Mg3Pd (P63cm), neutral Pd-on-Mg antisite (site 4 of 4), 24-atom cell, Pd-rich by HSE06 (remark: doubtful: it includes the strain energy of another functional's geometry) -> formation energy -1.5 eV
YAu2Al4Si (P4/nmm), Cu substituting for Au (5-fold site), 1 in 8 by vdW-DF-cx (remark: doubtful: it includes the strain energy of another functional's geometry) -> substitution energy 0.7 eV
GaMg$_3$Ca$_2$ (R$\bar{3}$m), neutral Vac$_\text{Mg}$ defect, 24-atom supercell, referenced to the pure elements by LDA (remark: doubtful: it includes the strain energy of another functional's geometry) -> formation energy 1.1 eV
Ti2Mo6CN3 (C2), neutral Mo-on-Ti antisite, 36-atom cell by PBEsol -> density of states within about 0.4 eV of the Fermi level 0.474 states/eV per atom
Ni$_5$Co (Amm2) by PBEsol -> density of states within about 0.4 eV of the Fermi level 1.419 states/eV per atom, spin polarisation near the Fermi level -72.51 %, largest spin moment on one atom 1.798 μB
LaFI$_2$, Ba$_\text{La}$ defect in a sheet, substitution level 1/9 by r2SCAN -> substitution energy 2.3 eV
HgSbTeI (Cm) by revTPSS (remark: doubtful) -> electron effective mass 0.26 m_e
SrCaLa2In4 (R-3m), Ag substituting for In (14-fold site), 1 in 16 by r²SCAN+SOC -> density of states within about 0.4 eV of the Fermi level 0.616 states/eV per atom
NiAuTe4 (P2/m), As substituting for Au, 1 in 4 by r²SCAN+rVV10+SOC -> density of states within about 0.4 eV of the Fermi level 0.501 states/eV per atom
PbGeTeO6 (P312), V substituting for Te, 1 in 6 by HSE06 -> calculated widest gap near the Fermi level 2.457 eV, calculated gap between filled and empty levels 0.000 eV
Ir$_4$BaGe$_6$ (I$\bar{4}$2m), (001) facet, 4.5 Å thick by HSE12 -> density of states within about 0.2 eV of the Fermi level 0.336 states/eV per atom
In$_8$PAs$_3$Sb$_4$ (Pmm2) by r2SCAN -> formation energy -0.3 eV/atom
PtCo$_2$Mo, (100) thin film, approximately 7 Å thick, with Ir on the outermost Co sites by HSE06 -> magnetic moment 0.4 μB/atom
GeBi$_2$Se$_4$ (R3m) by r²SCAN+rVV10 -> hole mass (harmonic mean over directions) 0.469 m_e
marrite (PbAgAsS$_3$), (001) facet, 7.3 Å thick by HISS+SOC -> calculated band gap 2.1 eV
Cu$_3$Pt (I4/mmm), Au$_\text{Cu}$ defect (site 2 of 2), substitution level 1/24 by PBEsol -> density of states within about 0.4 eV of the Fermi level 0.393 states/eV per atom
Pd2Ni3 (R-3m), (10-11) surface, 6.8 Å film by PBEsol -> work function 5.0 eV
CaGe$_2$P$_2$ (R$\bar{3}$m) by r²SCAN+rVV10 -> density of states within about 0.4 eV of the Fermi level 0.100 states/eV per atom
MgY2Rh3 (P-3m1), (10-10) surface, 8.1 Å film by r2SCAN -> density of states within about 0.2 eV of the Fermi level 0.430 states/eV per atom
InPd$_3$Mg$_4$ (P4/mmm) by r2SCAN -> density of states within about 0.4 eV of the Fermi level 0.329 states/eV per atom
Co3CuNi (Cm) by PET-OMat-S (machine-learned potential) -> bulk modulus 181 GPa
FeSnPb2O6 (R3, #146) by r²SCAN+rVV10 -> density of states within about 0.4 eV of the Fermi level 0.214 states/eV per atom, spin polarisation near the Fermi level 98.80 %, largest spin moment on one atom 3.459 μB
Cu$_7$Co (I4/mmm), neutral Co$_\text{Cu}$ defect (site 3 of 3), Cu-rich limit, 32-atom supercell by PBEsol (remark: doubtful) -> formation energy -0.3 eV
CuNiZr$_2$ (P2$_1$/m), (001) facet, 11.9 Å thick by PET-OMat-S (machine-learned potential) -> surface energy 1.8 J/m2